Computed values

DFT-PBEsol predicts that 8H-carborundum (uniaxial strain ∥ [0001]: -4.5%) (remark: doubtful: the result may have an error that comes from the set-up or the analysis) has a m$_{e}$* of 0.39 m_e. Measurements on unstrained SiC (phase not stated) find an electron mass of 0.6 m_e. DFT-PBE gives Al1 Ga2 N6 Sc3 (Cm) (+1.6% biaxial strain parallel to (100)) a m$_{e}$* of 0.31 m_e.